Within HSE06 (relaxed in HSE06), self-trapped holes (a peroxide at charge +2) in amorphous In-Ga oxide (In:Ga = 1:5) (residing within a few Å of an O atom with states at the top of the valence band, original first shell: 2 Ga at 1.85 and 1.90 Å, 1 In at 2.23 Å) (remark: a learned potential made the glass; not checked against measurements, and a related check on crystals missed; one site in one model) is found to have a (0/2+) charge transition level below the CBM of 2.30 eV, a (+/2+) charge transition level below the CBM of 2.01 eV, a donor ionization energy (0/+) of 2.59 eV, a (0/2+) charge transition level above the VBM of 1.02 eV, a (+/2+) charge transition level above the VBM of 1.32 eV and a (0/+) charge transition level above the VBM of 0.73 eV.
A defect pair of sulfur substituting for oxygen and carbon substituting for oxygen in monoclinic HfO$_2$ (space group #14) (charge -1, spin 1/2, on the O site with 4 Hf at a mean 2.20 Å and the O site with 3 Hf at a mean 2.08 Å, about C1 symmetry, nucleus: O with 3 Hf at 2.02 to 2.18 Å, 4.25 Å from the atom with the most spin) was studied in DD-PBE0 on HSE06 geometries (remark: this charge is never the stable one), where its ¹⁷O A$_{iso}$ equals -5.41 MHz, its anisotropic part b of the ¹⁷O hyperfine interaction (A∥ = a$_{iso}$ + 2b) equals -1.92 MHz, its ¹⁷O NQCC equals 0.64 MHz and its site spin magnetisation (Voronoi-cell integration) equals 0.011 electrons.
Within LAK with a full core hole on r2SCAN geometries, an O atom (of a hydroxyl; neighbours Ga at 1.96 Å (which has 5 O), Ga at 2.09 Å (5 O), In at 2.19 Å (6 O); H at 0.989 Å; 0.99 Å from the defect) at interstitial H (charge +1; as a hydroxyl; nearest metals Ga at 2.6 Å, Ga at 2.6 Å, In at 2.7 Å, Zn at 2.8 Å and Ga at 2.8 Å) in amorphous phase of In-Ga-Zn-O with 2:3:1 cation stoichiometry (1 eV broadening, energies calibrated against the measured ZnO peak) (remark: such values missed their lab check; a learned potential made the glass; includes a lasting rearrangement of the glass) is found to have an O K-edge XANES onset energy at σ = 0.25 Mb of 534.07 eV, a centroid energy of the O K-edge absorption spectrum between 528 and 548 eV of 540.17 eV, an O K-edge NEXAFS peak position (1st of 3) of 535.6 eV, a photon energy of O K-edge absorption peak 2 of 3 of 537.8 eV and an O K-edge photoabsorption peak location (no. 3 of 3) of 541.4 eV.
β-Ga$_2$O$_3$ (space group C2/m) doped with 6.3×10²⁰ cm⁻³ Ti substituting for 1.67% of the Ga (periodic neutral impurity centers, 6 O in the first coordination shell, pristine r2SCAN lattice vectors, non-SOC calculation) was studied in r2SCAN (remark: the same calculation in HSE06 missed its lab check; dopant states pin the Fermi level, so the carrier count is an estimate), where its Fermi level with the valence band maximum set to zero equals 3.334 eV and its absorption-edge blueshift equals 0.371 eV.
Within rev-vdW-DF2, the dissociation of RuH$_2$(PF$_3$)$_4$* into RuH$_2$(PF$_3$)$_3$* and PF$_3$* on the Al-terminated RuAl(100) slab precovered by C$_2$H$_5$ at 4.3 per nm² (simulation cell of 1.61 nm² in the surface plane) (remark: this method missed its lab check on clean surfaces' barriers; the barrier may be too high, as the path starts above the reactants' lowest state; the clean surface's value is doubtful) is found to have a transition-state energy relative to that on the clean surface, both referenced to the gas phase of 1.74 eV.
Within HSE06//r2SCAN+rVV10, the reaction HBr(g) → HBr(surface, split or whole) on bare SrO-terminated tetragonal SrTiO$_3$(001) after adsorption of 9.9 HBr per nm² (lateral cell area of 1.21 nm²) (remark: not checked against measurements; a lower structure may exist; a rebuilt layer, which a real surface needn't reach) is found to have a cumulative average reaction energy up to this coverage, starting from zero of -1.70 eV and an average ΔE of reaction over the coverage range from 7.4 per nm² to the present coverage of -1.15 eV.
An O atom (bonded to 3 Ga; 2.62 Å from the defect) at an O vacancy holding one H (charge -1; as H on metal; the missing O was bonded to 1 In, 1 Ga and 1 Zn; nearest metals Ga at 1.6 Å, Zn at 1.7 Å, In at 2.5 Å, Zn at 3.2 Å and Ga at 3.2 Å) in amorphous phase of In-Ga-Zn-O with 1:2:1 cation stoichiometry was studied in r2SCAN (remark: not checked against measurements; a learned potential made the glass; metals trap two of the electrons, and in HSE06 such forms are almost never as stable as charge +1; without the cell's charged background, about 0.2 eV higher per unit of positive charge; with the core hole its sign may differ), where its initial-state oxygen 1s core-electron binding energy minus its mean value in the film without defects equals 0.21 eV and its initial-state ΔBE(O 1s) vs. the same atom without the defect equals -0.48 eV.
Within DD-RSH-CAM, palladium substituting for gallium in ordered Ga$_{0.75}$Al$_{0.25}$P (space group #215) (ordered phase of the alloy) is found to have a no-phonon line energy for electron trapping by the defect in charge state 0 of 1.31 eV, a relaxation energy for electron capture in charge state 0 of 0.20 eV, a mean phonon energy ħω for electron capture at q = 0 of 30 meV, a Huang–Rhys factor (lower bound) for electron capture in the 0 charge state of 6.9, a classical energy barrier to non-radiative electron capture by the defect in charge state 0 of 1.51 eV and a PL peak position for radiative electron capture by the 0 charge state of 1.11 eV.
Within RPBE on r2SCAN+rVV10 geometries, a ferroelectric Pca2_1 Hf$_{0.5}$Zr$_{0.5}$O$_2$(001) film sandwiched between Mo(110) electrodes under short-circuit conditions (8 cation planes thick, ordered alloy, bcc Mo strained to fit the film, single domain, polarization counted from cubic fluorite, with Sn in place of all the outermost cations at its top interface, polarized toward the top interface) (remark: not checked against measurements; an interface reacted) is found to have an electric field across the film thickness (negative when opposing the polarisation) of 0.8 MV/cm.
Within r2SCAN ΔSCF on r2SCAN+rVV10 geometries, a Si atom (bonded to 3 H and N; one of 3 alike) of intact adsorbed trisilylamine on clean (0001) surface of β-Si$_3$N$_4$ (areal coverage of 0.67 per square nanometer) (remark: its lab check passed, but had no case like this; the surface is metastable, as it has a lower form; at best metastable, as a reacted form is lower) is found to have a Si 2p3/2 core-level binding energy (CLBE, from the surface's pre-adsorption vacuum level, aligned to one measured peak) of 107.71 eV, a Si 2p3/2 CLS relative to the substrate component of 0.90 eV, a Si 2p3/2 CLS in the initial-state approximation, relative to the substrate peak of 0.98 eV and a relaxation contribution to the Si 2p3/2 chemical shift with respect to the substrate peak of -0.08 eV.
the homogeneous gas reaction in which CuI oxidatively adds CH$_3$CH$_2$I to afford Cu(C$_2$H$_5$)I$_2$ was studied in PBE0-D3(BJ)//ωB97X-D3(BJ) (remark: the same calculation in ωB97M-V missed its lab check on transition metals' reaction enthalpies; a species has a lower, rearranged form; the path may end in a higher isomer of the product; a species is a high-lying triplet, not what would really form), where its molar reaction enthalpy Δ$_r$H at T = 298 K equals 33.2 kJ mol⁻¹.
A defect pair of manganese substituting for gallium and indium substituting for gallium in wurtzite GaN (space group #186) (charge 0, spin 2, about Cs symmetry, nucleus: In with 4 N at 2.10 to 2.14 Å, part of the defect, 3.18 Å from the atom with the most spin) was studied in DD-PBE0 on HSE06 geometries, where its quadrupolar coupling constant C$_Q$ of ¹¹⁵In equals -51.9 MHz and its site spin magnetisation (Voronoi-cell integration) equals 0.004 electrons.
Within r2SCAN+rVV10, Ti-site co-substituted CaTiO$_3$ perovskite (1 Zn + 2 Ta, 8-f.u. cell) (lowest-energy configuration found, zero stress, space group P1) (remark: not checked against measurements) is found to have an effective coordination number of Ti of 5.8, a maximum displacement of titanium atoms from their ideal sites of 0.12 angstrom, a mean distance between zinc and its coordinating neighbours of 2.067 angstrom, a minimum Zn bond distance d$_{min}$ of 2.046 angstrom, an effective coordination number of Zn of 6 and a maximum displacement of zinc atoms from their ideal sites of 0.01 angstrom.
Within PBEsol, polar orthorhombic (Pca21) ZrO$_2$ with Er on 6.25% of the cation sites and compensating vacancies on 1.56% of the O sites ((001) layer under equibiaxial strain of +2%, one Zr$_{30}$Er$_2$O$_{63}$ special quasi-random cell, domain-wall-free polarization reversal through the tetragonal phase) (remark: not checked against measurements; the tetragonal structure is no minimum here, so the path may pass by others) is found to have a ferroelectric switching barrier of 34.6 meV per formula unit, an E$_{reversed}$ − E$_{initial}$ (dopants fixed in place) of 10.2 meV per formula unit and a c-axis spontaneous polarization, half the polarization change on switching of 42.4 μC/cm².
Zn_In-substituted γ-InSe (R3m) at an Zn fraction of 3.12% on the In site, 5.3×10²⁰ cm⁻³ (bulk vdW solid, neutral dopant array, site coordinated by 3 Se plus 1 In in the lower half of the layer (z), undoped-host lattice parameters from r2SCAN+rVV10, site point group 3m, SOC off) was studied in LAK on r2SCAN+rVV10 geometries (remark: not checked against measurements; another form is close in energy, and other methods may prefer it), where its number of free holes per dopant atom equals 1.
Within r2SCAN, an O atom (bonded to 1 Ga and 3 Zn; to 1 Ga and 2 Zn without the defect; 2.62 Å from the defect) at an O vacancy with one H 4.1 Å away (charge -1; as H on metal; the missing O was bonded to 2 Ga and 1 Zn; the metals nearest to the vacant site are In at 2.0 Å, In at 2.1 Å, In at 2.4 Å, Ga at 2.8 Å and Ga at 3.5 Å) in InGaZnO$_4$ in the amorphous state (remark: such values missed their lab check; a learned potential made the glass; it may ionize in a larger cell; metals trap two of the electrons, and in HSE06 such forms are almost never as stable as charge +1; the sign means little, as η is near 1) is found to have a NQCC C_Q for ¹⁷O of -2.48 MHz and an asymmetry η$_Q$ of the quadrupole coupling tensor of 0.93.